Zr3Au3Cu2(10-10) slab in P-62m, 5.9 Å film; DFT (r2SCAN); avg. NN distance rNN: 2.686 Å; film thickness t from the outermost nuclear positions: 4.302 Å; shortest interatomic distance d_min: 2.582 Å
Y2CoIn2 in C2/m; PET-OMat-S (machine-learned potential); θD from elastic constants: 221.7 K